{"compound": "diamond-cubic Ge", "space_group": "Fd-3m", "system": "Te on Ge's site", "method": "r2SCAN", "distance from the Te atom to its nearest neighbour, Ge (charge +1) [Å]": 2.69, "displacement of the Te atom from the lattice site (charge +1) [Å]": 0.03, "distance from the Te atom to its nearest neighbour, Ge (charge 0) [Å]": 2.68, "displacement of the Te atom from the lattice site (charge 0) [Å]": 0.37}